First-principles data

When Ti2IrN in R-3m is calculated with DFT-LDA (remark: doubtful: it includes the strain energy of another functional's geometry), the E_f is -1.44 eV atom⁻¹.